First-principles data

| crystal | symmetry | case | theory | remark | result |
|---|---|---|---|---|---|
| HfZrO4 | Pc | N on O's site next to Ta on Hf's site, polar orthorhombic phase, Hf and Zr in alternate (001) planes, charge -2, at a 4-fold site of O, C1 symmetry | HSE06 at r2SCAN's lattice | - | N–Ta bond length at the defect 1.974 Å |
| gas-phase dissociation VCp(OH)⁺ → VCp⁺ + OH | - | - | ωB97M-V//ωB97X-D3(BJ) | not checked against measurements | reaction energy for dissociation at 0 K 4.10 eV |
| monoclinic HfO₂ | P2₁/c, #14 | (Hᵢ + Sn_Hf) complex, μ_tot(q = -2) = 1 μB, μ_tot(q = -3) = 0 μB | r²SCAN | one charge is never the lowest (negative U); the pair isn't bound at some charges | ΔQ (-2/-3) 3.37 amu^½ Å; peak atomic displacement for the -2/-3 charge-state pair 0.50 Å |
| reaction CuCl* → Cu* + Cl* on Al-terminated θ-CuAl2(001) precovered with 19.2 H per nm² | - | periodic surface cell of 1.46 square nanometres | harmonic transition-state theory on optB88-vdW//rev-vdW-DF2 | the same calculation in rev-vdW-DF2 missed its lab check on clean surfaces' barriers; the surface itself rearranges; the barrier may be too high, as the path starts above the reactants' lowest state; the saddle has no imaginary mode on a rigid slab; the layer rearranges into a higher form than its reference, and a lower one may exist; the saddle is mainly another motion than the bond's breaking | log10(k_rev/s⁻¹) at 300 °C, per site at unit coverages 7.1 |
| surface step H₂* → 2 H* over the Si-terminated (112) facet of the tetragonal polymorph of WSi₂ carrying 12.1 O per nm² | - | periodic surface cell of 1.24 square nanometres | harmonic transition-state theory on RPBE//rev-vdW-DF2 | the barrier may be too high, as the path starts above the reactants' lowest state; the surface itself rearranges; the layer rearranges into a higher form than its reference, and a lower one may exist; may include a further rebuilding of the surface | log10 of the probability of reaction per impinging gas molecule at 300 °C, provided the layer does not block it -11.7 |
| clean surface of amorphous Al₂O₃ | - | ligand transfer O* + TiF4 → O-TiF3* + F*, which hands F to a top Al atom (originally bonded to 3 O), in-plane supercell area: 1.11 nm2 | HSE06-D3(BJ)//r2SCAN+rVV10 | not checked against measurements; a higher saddle may lie on the way; one patch of a glass that a learned potential made | ΔE‡ relative to the adsorbed state 0.55 eV; TS energy relative to separated reactants -2.10 eV |
| Ni₃Al | Pm3̄m, #221 | L12-ordered, fully relaxed [111] tensile test | PBEsol | past the first instability in PBEsol | stiffness of the softest long-wavelength acoustic mode at a tensile strain of 12.5% 8.6 GPa; stiffness of the softest long-wavelength acoustic mode at a tensile strain of 20% -10.3 GPa |
| α-cristobalite SiO₂ (101) with silanol number αOH = 4.9 nm⁻² (single silanols) | - | Sb atom (in C6H18ClGaSbSi2; bonded to Ga and 2 Si) of the adsorbed product of the step O-GaCl2* + Sb(SiMe3)3 → O-GaCl(Sb(SiMe3)2)* + SiMe3Cl (earlier: GaCl3 monomer binds at O-H and loses Cl as HCl), surface coverage 0.61 nm⁻² | r2SCAN ΔSCF on r2SCAN+rVV10 geometries | its lab check passed, but had no case like this; its calibration, in a metal, may not carry over; the product may have lower forms; less sure, as electrons probably drifted into a level that the hole pulls down | Sb 3d5/2 BE (vs. E_vac of the adsorbate-free surface, one-point calibration to experiment) 533.36 eV |
| the reaction Al(CH3)2* → Al(CH3)* + CH3* on Al/Rh-terminated RhAl(110) precovered with 8.9 C per nm² | - | 1.01 nm² cell | r2SCAN+rVV10//rev-vdW-DF2 | this method puts whole depositions too far uphill; the surface itself rearranges; the layer rearranges into a lower form than its reference; the layer has a lower arrangement that the search missed; may include a further rebuilding of the surface; the layer is metastable | ΔE of reaction with adsorbates at infinite separation -0.43 eV |
| amorphous gallium-zinc oxide (2:1 Ga:Zn) | - | Ga atom (bonded to 4 O; 3.86 Å from the defect) at an O vacancy with two H 3.4 and 5.8 Å away (charge +2; as one H on metal and a hydroxyl; the missing O was bonded to 2 Ga and 1 Zn; the metals nearest to the vacant site are Ga at 1.7 Å, Ga at 2.0 Å, Zn at 2.2 Å, Ga at 3.3 Å and Zn at 3.4 Å) | r²SCAN | not checked against measurements; a learned potential made the glass; includes a lasting rearrangement of the glass; without the cell's charged background, about 0.2 eV higher per unit of positive charge; with the core hole its sign may differ | ΔEB(Ga 1s, initial state) with respect to the pristine-film Ga average 0.00 eV; Ga 1s binding energy shift without final-state effects, relative to the same atom in the absence of the defect -0.19 eV |
| In-Ga-Zn oxide (amorphous, 2:3:1 metal atomic ratio) | - | Ga atom (neighbours O at 1.81, 1.84, 1.84 and 1.94 Å; nearest metal Ga at 2.71 Å; 2.72 Å from the defect) at an O vacancy (charge +2; the missing O was bonded to 2 Ga and 1 Zn; nearest metals Zn at 2.2 Å, In at 2.5 Å, Ga at 2.7 Å, Ga at 3.0 Å and Zn at 3.2 Å) | LAK on r2SCAN geometries | such values missed their lab check; a learned potential made the glass | ⁷¹Ga quadrupolar coupling constant C_Q 21.4 MHz; quadrupole asymmetry parameter η 0.04 |
| C2H5 adsorbed on Mo(110) precovered with 1.1 PhMe per nm² | - | periodic surface cell of 1.75 square nanometres | optB88-vdW//rev-vdW-DF2 | the same calculation in rev-vdW-DF2 missed its lab check on clean surfaces; the clean surface's cell may differ in width | ΔE_ads relative to the clean surface (positive = weaker adsorption) 0.08 eV |
| hydroxylated wz-ZnO(0001) (5.6 μ-OH nm⁻²) | - | Sn atom (in C5H15N2Sn; bonded to 2 N and C, and to 2 O of the surface) of the adsorbed product of the step O-H* + SnMe(NMe2)3 → O-SnMe(NMe2)2* + HNMe2, surface coverage 0.92 nm⁻² | HSE06 ΔSCF on r2SCAN+rVV10 geometries | not checked against measurements; the slab has an unscreened polarization field; the product may have lower forms | core-level Sn 3d5/2 binding-energy shift (relative to Sn bonded to 3 N and C in gaseous SnMe(NMe2)3) -2.31 eV |
| hexagonal GaN | - | (P_N + P_N) complex, charge +1, spin 1/2, about Cs symmetry, nucleus: Ga with 2 N at 1.87 Å and 2 P at 2.23 Å, 2.23 Å from the atom with the most spin | PBEsol on HSE06 geometries | this charge is never the stable one; the sign means little, as η is near 1 | ⁶⁹Ga quadrupolar coupling constant CQ 31.1 MHz |
| gaseous GeOBr | - | name: bromooxogermanium | binary-encounter-Bethe (BEB) theory on G0W0 levels//ωB97X-D3(BJ) | not checked against measurements | total ionisation cross section σ_ion for 12 eV electrons 0.255 Å²; total ionisation cross section σ_ion for 15 eV electrons 1.61 Å²; total ionisation cross section σ_ion for 20 eV electrons 3.77 Å²; total ionisation cross section σ_ion for 30 eV electrons 6.52 Å²; total ionisation cross section σ_ion for 50 eV electrons 8.62 Å²; total ionisation cross section σ_ion for 70 eV electrons 8.96 Å² |
| Be-alloyed rock-salt MgO containing 4 Be in place of Mg per 16 formula units | - | one SQS, (111) film clamped to the TiN lattice, space group P1, pseudocubic axes a ≤ b ≤ c | LDA | not checked against measurements; for one orientation of the dopants; the film keeps a shear from its dopants' order; includes local shifts around the defects | ionic polarization P_ion (nominal charges) 51.7 μC/cm2 |
| H-covered Si(001)-2×1 | - | reaction GeH3SiH3(g) + H* → SiH3* + GeH4(g) (exchange with a surface group; the molecule's Si atom gives one of its own H atoms to the leaving group, and takes the surface's) at a surface Ge atom next to Si, 2.36 nm² cell | r2SCAN+rVV10 | - | ZPE(TS) − ZPE(adsorbed reactants) -0.09 eV; zero-point energy correction to the transition-state energy relative to the separated reactants -0.06 eV; zero-point correction to the adsorption energy of the unreacted molecule 0.03 eV; ΔZPVE from isolated reactants to isolated products -0.01 eV |
| Ge(100)-(2×1), with one H on each dimer atom, after adsorbing 0.8 O per nm² | - | removal of one surface atom as GeO(g), 1.28 nm² cell | RPBE//r2SCAN+rVV10 | not checked against measurements; an upper bound | energy required for removal at the least strongly held site found, any ligands being taken from the surface 2.43 eV |
| amorphous In-Ga-Zn oxide (In:Ga:Zn = 1:2:1) | - | Zn atom (bonded to 3 O; to 4 O without the defect; 2.33 Å from the defect) at an O vacancy holding one H (charge +1; as H on metal; the missing O was bonded to 1 In, 1 Ga and 1 Zn; nearest metals Ga at 1.8 Å, Zn at 2.3 Å, In at 2.6 Å, Ga at 3.2 Å and Zn at 3.3 Å) | LAK on r2SCAN geometries | such values missed their lab check; a learned potential made the glass | C_Q(⁶⁷Zn) 46.6 MHz |
| step HCOOH* → CHOH* + O* on hfac-precovered Ir(211) (1.6 hfac/nm²) | - | 1.82 nm² cell, hfac: hexafluoroacetylacetonate | harmonic transition-state theory on RPBE//rev-vdW-DF2 | - | log10 of the forward rate constant in s⁻¹ at 200 °C 1.5; log10 of the forward rate constant in s⁻¹ at 300 °C 3.3; log10 of the forward rate constant in s⁻¹ at 400 °C 4.7; log10(k_rev/s⁻¹) at 300 °C, per site at unit coverages 1.8 |
| 2H-MoS₂ | P6₃/mmc, #194 | (O_S + F_S) complex, 2H polytype, at the measured lattice, charge 0, Cs symmetry, local vibrational mode: the 3rd highest of 4 | HSE06 | - | mode frequency (harmonic) 509 1/cm |
| Al dopant at the coincidence-site-lattice interface between Ru(0001) and two stacked graphene sheets | - | one solute in every 0.82 nm², 13:16 surface cells coincident, 13.9° twist, graphene lattice strained by -1% and -1% | RPBE+D4 | not checked against measurements; an idealized interface, with no sites tried inside the graphene; its dispersion energy is unsure; its electronic state is unsure | E_seg at the most favorable segregation site, relative to a substitutional site in bulk Ru (negative if bound) -0.93 eV |
| splitting of the silicon model compound SiH₂(SiH₃)-SiH₃ at the Si-Si bond by the HF₂⁻ anion in water | - | with 6 extra explicit water molecules and 1 M etchant, via an associative route | ωB97M-V/SMD//B3LYP-D4 | this method missed its lab check; in ωB97M-V/SMD it lies below a neighboring minimum, so is no barrier from that side | G_rel of the 4th TS (2 hydrogen transfers, 25 °C, zero at separated reactants) 97.5 kJ mol⁻¹ |
| amorphous gallium-zinc oxide (1:1 Ga:Zn) | - | O atom (neighbours Ga at 1.82 Å (which has 4 O), Zn at 1.89 Å (3 O), Ga at 1.91 Å (4 O); 2.81 Å from the defect) at an O vacancy (charge 0; the missing O was bonded to 2 Ga and 1 Zn; nearest metals Zn at 1.4 Å, Ga at 1.7 Å, Ga at 3.0 Å, Ga at 3.1 Å and Ga at 3.4 Å), broadening width 1 eV, energies corrected to reproduce the experimental peak in ZnO | LAK with a full core hole on r2SCAN geometries | such values missed their lab check; a learned potential made the glass | X-ray absorption onset E_onset at the O K edge (0.25 Mb criterion) 532.46 eV; O K-edge XAS intensity-weighted average energy (IWAE, 528–548 eV) 538.78 eV; O K-edge XANES peak energy (peak 1 of 4) 534.0 eV; energy of the 2nd of 4 peaks in the O K-edge XANES 535.5 eV; O K-edge XAS peak energy E_peak (3rd of 4) 538.3 eV; 4th peak energy in O K-XANES (of 4 peaks) 545.9 eV |